Within HSE06, Ti$_4$AlN$_2$S [P-6m2] is found to have a single-crystal elastic constant C33 of 350.2 GPa, a single-crystal elastic constant C44 of 148.9 GPa, a Poisson's ratio (Voigt–Reuss–Hill average) of 0.219, a longitudinal wave speed c$_L$ in a polycrystal of 8.624 km/s, a transverse acoustic velocity v$_T$ in polycrystalline form of 5.172 km/s and a Θ$_D$ (elastic) of 735.5 K.
Within PBEsol, TiTa$_2$Nb$_3$N$_6$ [P3m1] is found to have a single-crystal elastic constant C33 of 814.3 GPa, a single-crystal elastic constant C44 of 204.3 GPa, a Poisson's ratio (Voigt–Reuss–Hill average) of 0.230, a longitudinal wave speed c$_L$ in a polycrystal of 7.829 km/s, a transverse acoustic velocity v$_T$ in polycrystalline form of 4.634 km/s and a Θ$_D$ (elastic) of 698.6 K.
Within PBEsol, ZrPdNiSi$_2$ [I-4m2] is found to have a single-crystal elastic constant C33 of 294.9 GPa, a single-crystal elastic constant C44 of 83.89 GPa, a Poisson's ratio (Voigt–Reuss–Hill average) of 0.321, a longitudinal wave speed c$_L$ in a polycrystal of 6.228 km/s, a transverse acoustic velocity v$_T$ in polycrystalline form of 3.200 km/s and a Θ$_D$ (elastic) of 437.7 K.
Within optB88-vdW, YHI$_2$ [P6$_3$/mmc] is found to have a single-crystal elastic constant C33 of 36.63 GPa, a single-crystal elastic constant C44 of 8.33 GPa and a Poisson's ratio (Voigt–Reuss–Hill average) of 0.252.
Within PBEsol, LuRuIn$_5$ [P4/mmm] is found to have a single-crystal elastic constant C33 of 123.2 GPa, a single-crystal elastic constant C44 of 43.39 GPa, a Poisson's ratio (Voigt–Reuss–Hill average) of 0.300, a longitudinal wave speed c$_L$ in a polycrystal of 3.823 km/s, a transverse acoustic velocity v$_T$ in polycrystalline form of 2.043 km/s and a Θ$_D$ (elastic) of 243.0 K.
Within PBEsol, SrFe$_2$SiP [I4mm] is found to have a single-crystal elastic constant C33 of 85.69 GPa, a single-crystal elastic constant C44 of 81.87 GPa, a Poisson's ratio (Voigt–Reuss–Hill average) of 0.174, a longitudinal wave speed c$_L$ in a polycrystal of 5.813 km/s, a transverse acoustic velocity v$_T$ in polycrystalline form of 3.651 km/s and a Θ$_D$ (elastic) of 477.1 K.
Within HSE06, CaLaAl$_2$Si$_2$ [P-3m1] is found to have a single-crystal elastic constant C33 of 74.46 GPa, a single-crystal elastic constant C44 of 51.09 GPa, a Poisson's ratio (Voigt–Reuss–Hill average) of 0.202, a longitudinal wave speed c$_L$ in a polycrystal of 6.153 km/s, a transverse acoustic velocity v$_T$ in polycrystalline form of 3.761 km/s and a Θ$_D$ (elastic) of 437.5 K.
Within PBEsol, Ag$_2$CuPbTe$_4$ [I-42m] is found to have a single-crystal elastic constant C33 of 57.56 GPa, a single-crystal elastic constant C44 of 16.94 GPa, a Poisson's ratio (Voigt–Reuss–Hill average) of 0.398, a longitudinal wave speed c$_L$ in a polycrystal of 3.057 km/s, a transverse acoustic velocity v$_T$ in polycrystalline form of 1.259 km/s and a Θ$_D$ (elastic) of 135.6 K.
Within PBEsol, RbCsZnO$_2$ [I4mm] is found to have a single-crystal elastic constant C33 of 60.06 GPa, a single-crystal elastic constant C44 of 7.52 GPa, a Poisson's ratio (Voigt–Reuss–Hill average) of 0.334, a longitudinal wave speed c$_L$ in a polycrystal of 3.050 km/s, a transverse acoustic velocity v$_T$ in polycrystalline form of 1.521 km/s and a Θ$_D$ (elastic) of 175.2 K.
LaZnAs [P6$_3$/mmc] was studied in PBEsol, where its single-crystal elastic constant C33 equals 110.0 GPa, its single-crystal elastic constant C44 equals 64.61 GPa, its Poisson's ratio (Voigt–Reuss–Hill average) equals 0.270, its longitudinal wave speed c$_L$ in a polycrystal equals 4.360 km/s, its transverse acoustic velocity v$_T$ in polycrystalline form equals 2.449 km/s and its Θ$_D$ (elastic) equals 291.0 K.
Li$_2$Cd$_2$PAs [R3m] was studied in PBEsol, where its single-crystal elastic constant C33 equals 109.6 GPa, its single-crystal elastic constant C44 equals 33.78 GPa, its Poisson's ratio (Voigt–Reuss–Hill average) equals 0.238, its longitudinal wave speed c$_L$ in a polycrystal equals 4.591 km/s, its transverse acoustic velocity v$_T$ in polycrystalline form equals 2.691 km/s and its Θ$_D$ (elastic) equals 331.1 K.
BaPdInZn$_2$ [I4mm] was studied in PBEsol, where its single-crystal elastic constant C33 equals 76.84 GPa, its single-crystal elastic constant C44 equals 10.41 GPa, its intraband plasma frequency ω$_p$ (isotropic average) equals 4.458 eV, its in-plane Drude plasma frequency equals 4.478 eV, its unscreened plasma frequency along c equals 4.418 eV and its orientationally averaged ρλ figure of merit equals 14.53 10⁻¹⁶ Ω m².
CoAl$_3$ [P6$_3$/mmc] was studied in HSE06, where its single-crystal elastic constant C33 equals 314.9 GPa, its single-crystal elastic constant C44 equals 71.53 GPa, its Poisson's ratio (Voigt–Reuss–Hill average) equals 0.274, its longitudinal wave speed c$_L$ in a polycrystal equals 7.571 km/s, its transverse acoustic velocity v$_T$ in polycrystalline form equals 4.227 km/s and its Θ$_D$ (elastic) equals 586.6 K.
YNiLiSi$_2$ [I-4m2] was studied in HSE06, where its single-crystal elastic constant C33 equals 160.3 GPa, its single-crystal elastic constant C44 equals 82.84 GPa, its Poisson's ratio (Voigt–Reuss–Hill average) equals 0.222, its longitudinal wave speed c$_L$ in a polycrystal equals 6.604 km/s, its transverse acoustic velocity v$_T$ in polycrystalline form equals 3.948 km/s and its Θ$_D$ (elastic) equals 522.3 K.
Zr3In [P63/mmc] was studied in PBEsol, where its single-crystal elastic constant C33 equals 194.8 GPa, its single-crystal elastic constant C44 equals 39.03 GPa, its Poisson's ratio (Voigt–Reuss–Hill average) equals 0.319, its longitudinal wave speed c$_L$ in a polycrystal equals 4.665 km/s, its transverse acoustic velocity v$_T$ in polycrystalline form equals 2.403 km/s and its Θ$_D$ (elastic) equals 287.5 K.
MgHgZn$_2$Te$_4$ [I-42m] was studied in PBEsol, where its single-crystal elastic constant C33 equals 61.52 GPa, its single-crystal elastic constant C44 equals 22.99 GPa, its ω$_{max}$(Γ) of the simulation cell equals 267.9 cm⁻¹, its Poisson's ratio (Voigt–Reuss–Hill average) equals 0.328, its longitudinal wave speed c$_L$ in a polycrystal equals 3.381 km/s and its transverse acoustic velocity v$_T$ in polycrystalline form equals 1.711 km/s.
SrIn2H2 [P-3m1] was studied in PBEsol, where its single-crystal elastic constant C33 equals 46.89 GPa, its single-crystal elastic constant C44 equals 29.25 GPa, its intraband plasma frequency ω$_p$ (isotropic average) equals 1.538 eV, its in-plane Drude plasma frequency equals 1.559 eV, its orientationally averaged ρλ figure of merit equals 123.1 10⁻¹⁶ Ω m² and its in-plane ρ$_0$ × λ (⊥ c) equals 131.3 10⁻¹⁶ Ω m².
Within PBEsol, HfTi$_2$GeC$_4$ [P3m1] is found to have a single-crystal elastic constant C33 of 192.3 GPa, a single-crystal elastic constant C44 of 51.56 GPa, a Poisson's ratio (Voigt–Reuss–Hill average) of 0.348, a longitudinal wave speed c$_L$ in a polycrystal of 6.180 km/s, a transverse acoustic velocity v$_T$ in polycrystalline form of 2.981 km/s and a Θ$_D$ (elastic) of 422.0 K.
Within r2SCAN, InAl4N2As3 [R3m] is found to have a single-crystal elastic constant C33 of 206.2 GPa, a single-crystal elastic constant C44 of 37.93 GPa, a Poisson's ratio (Voigt–Reuss–Hill average) of 0.344, an empirically predicted hardness H$_V$ of 4.936 GPa, a longitudinal wave speed c$_L$ in a polycrystal of 5.675 km/s and a transverse acoustic velocity v$_T$ in polycrystalline form of 2.770 km/s.
La$_2$Al$_2$Se [R-3m] was studied in HSE06, where its single-crystal elastic constant C33 equals 85.01 GPa, its single-crystal elastic constant C44 equals 52.63 GPa, its Poisson's ratio (Voigt–Reuss–Hill average) equals 0.215, its longitudinal wave speed c$_L$ in a polycrystal equals 4.984 km/s, its transverse acoustic velocity v$_T$ in polycrystalline form equals 3.002 km/s and its Θ$_D$ (elastic) equals 330.9 K.
TaNb$_2$C$_2$ [R-3m] was studied in PBEsol, where its single-crystal elastic constant C33 equals 457.4 GPa, its single-crystal elastic constant C44 equals 122.6 GPa, its intraband plasma frequency ω$_p$ (isotropic average) equals 4.920 eV, its in-plane Drude plasma frequency equals 4.466 eV, its unscreened plasma frequency along c equals 5.721 eV and its orientationally averaged ρλ figure of merit equals 12.74 10⁻¹⁶ Ω m².
Within PBEsol, RhAl$_3$ [P4/nmm] is found to have a single-crystal elastic constant C33 of 151.1 GPa, a single-crystal elastic constant C44 of 46.54 GPa, a Poisson's ratio (Voigt–Reuss–Hill average) of 0.317, a longitudinal wave speed c$_L$ in a polycrystal of 5.968 km/s, a transverse acoustic velocity v$_T$ in polycrystalline form of 3.088 km/s and a Θ$_D$ (elastic) of 417.8 K.
Ta$_2$NbMo$_3$ [R-3m] was studied in PBEsol, where its single-crystal elastic constant C33 equals 336.2 GPa, its single-crystal elastic constant C44 equals 65.31 GPa, its intraband plasma frequency ω$_p$ (isotropic average) equals 4.239 eV, its in-plane Drude plasma frequency equals 4.382 eV, its unscreened plasma frequency along c equals 3.938 eV and its orientationally averaged ρλ figure of merit equals 12.40 10⁻¹⁶ Ω m².
Within PBEsol, ZrTi2Ru3 [P4/mmm] is found to have a single-crystal elastic constant C33 of 390.2 GPa, a single-crystal elastic constant C44 of 78.29 GPa, a Poisson's ratio (Voigt–Reuss–Hill average) of 0.307, a longitudinal wave speed c$_L$ in a polycrystal of 6.216 km/s, a transverse acoustic velocity v$_T$ in polycrystalline form of 3.283 km/s and a Θ$_D$ (elastic) of 442.6 K.
In2GeO [I-42d] was studied in PBEsol, where its single-crystal elastic constant C33 equals 97.82 GPa, its single-crystal elastic constant C44 equals 27.10 GPa and its Poisson's ratio (Voigt–Reuss–Hill average) equals 0.387.
BaLuB$_2$O$_6$ [R-3] was studied in r2SCAN, where its single-crystal elastic constant C33 equals 76.25 GPa, its single-crystal elastic constant C44 equals 23.66 GPa, its Poisson's ratio (Voigt–Reuss–Hill average) equals 0.332, its longitudinal wave speed c$_L$ in a polycrystal equals 4.806 km/s, its transverse acoustic velocity v$_T$ in polycrystalline form equals 2.410 km/s and its Θ$_D$ (elastic) equals 335.1 K.
Na$_2$CsNbO$_4$ [I-42m] was studied in GAM, where its single-crystal elastic constant C33 equals 44.66 GPa, its single-crystal elastic constant C44 equals 16.96 GPa, its Poisson's ratio (Voigt–Reuss–Hill average) equals 0.287, its longitudinal wave speed c$_L$ in a polycrystal equals 4.063 km/s, its transverse acoustic velocity v$_T$ in polycrystalline form equals 2.219 km/s and its Θ$_D$ (elastic) equals 276.7 K.
AgLa2 [P4/mmm] was studied in HSE06, where its single-crystal elastic constant C33 equals 46.48 GPa, its single-crystal elastic constant C44 equals 24.91 GPa, its Poisson's ratio (Voigt–Reuss–Hill average) equals 0.275, its longitudinal wave speed c$_L$ in a polycrystal equals 2.976 km/s, its transverse acoustic velocity v$_T$ in polycrystalline form equals 1.657 km/s and its Θ$_D$ (elastic) equals 173.2 K.
HfPd$_5$Zn [P4/mmm] was studied in PBEsol, where its single-crystal elastic constant C33 equals 197.2 GPa, its single-crystal elastic constant C44 equals 81.70 GPa, its Poisson's ratio (Voigt–Reuss–Hill average) equals 0.332, its longitudinal wave speed c$_L$ in a polycrystal equals 4.587 km/s, its transverse acoustic velocity v$_T$ in polycrystalline form equals 2.299 km/s and its Θ$_D$ (elastic) equals 306.4 K.
YNi2GeP [I4mm] was studied in PBEsol, where its single-crystal elastic constant C33 equals 234.5 GPa, its single-crystal elastic constant C44 equals 90.40 GPa, its intraband plasma frequency ω$_p$ (isotropic average) equals 4.704 eV, its in-plane Drude plasma frequency equals 4.113 eV, its unscreened plasma frequency along c equals 5.706 eV and its orientationally averaged ρλ figure of merit equals 12.09 10⁻¹⁶ Ω m².
CaCu$_2$P$_4$ [I4/mmm] was studied in PBEsol, where its single-crystal elastic constant C33 equals 115.6 GPa, its single-crystal elastic constant C44 equals 14.36 GPa, its Poisson's ratio (Voigt–Reuss–Hill average) equals 0.384, its longitudinal wave speed c$_L$ in a polycrystal equals 5.610 km/s, its transverse acoustic velocity v$_T$ in polycrystalline form equals 2.438 km/s and its Θ$_D$ (elastic) equals 315.3 K.
Within PBEsol, CaLa2Ru [P4/mmm] is found to have a single-crystal elastic constant C33 of 53.13 GPa, a single-crystal elastic constant C44 of 6.32 GPa, an intraband plasma frequency ω$_p$ (isotropic average) of 2.986 eV, an in-plane Drude plasma frequency of 3.244 eV, an unscreened plasma frequency along c of 2.385 eV and an orientationally averaged ρλ figure of merit of 19.04 10⁻¹⁶ Ω m².